Calculated properties

At the r2SCAN+rVV10 level, CoEr5Sb2 in Pnma shows an avg. Bader vol. (Er) of 19.2 Å³, an avg. Bader vol. (Co) of 28.9 Å³ and an avg. Bader vol. (Sb) of 37.6 Å³. According to r2SCAN+rVV10, rock salt AmSb has a CIELAB lightness L* of 62, a colour parameter a* of -1, a CIE 1976 b* coordinate of 1 and a chroma C* of 2.